| Compound | Space group | Functional | Result |
|---|---|---|---|
| Na3RhH6 | Pnma | r2SCAN shifted to the HSE06 gap | refractive index n along [100] at λ = 589 nm 1.87; RI at 589 nm (along b) 1.86; index of refraction along c at a wavelength of 589 nm 1.84 |
| LaAl3H12 | R-3m | r2SCAN shifted to the HSE06 gap | n(E ⊥ c) at 589 nm 1.86; index of refraction along c at a wavelength of 589 nm 1.88 |
| TaAm2AlO6 | I4/m, #87 | r2SCAN shifted to the HSE06 gap | n(E ⊥ c) at 589 nm 3.02; index of refraction along c at a wavelength of 589 nm 3.23 |
| GeSi | P-3m1, #164 | r2SCAN shifted to the HSE06 gap | n(E ⊥ c) at 589 nm 3.93; index of refraction along c at a wavelength of 589 nm 4.22 |
| ReCs2F7 | C2/c, #15 | r2SCAN shifted to the HSE06 gap | index of refraction at 4° to the a-axis for a wavelength of 589 nm 1.55; RI at 589 nm (along b) 1.59; index of refraction at 589 nm almost perpendicular to the ab-plane 1.59 |
| SnCd2K4Ge | Amm2, #38 | r2SCAN shifted to the HSE06 gap | refractive index n along [100] at λ = 589 nm 3.99; RI at 589 nm (along b) 2.47; index of refraction along c at a wavelength of 589 nm 4.41 |
| K2Ge3Br8 | C2/m, #12 | r2SCAN+rVV10 shifted to the HSE06 gap | index of refraction at 8° to the a-axis for a wavelength of 589 nm 2.15; RI at 589 nm (along b) 2.20; index of refraction at 589 nm almost perpendicular to the ab-plane 2.21 |
| PtKO2 | Cmcm, #63 | r2SCAN shifted to the HSE06 gap | refractive index n along [100] at λ = 589 nm 1.71; RI at 589 nm (along b) 2.08; index of refraction along c at a wavelength of 589 nm 1.47 |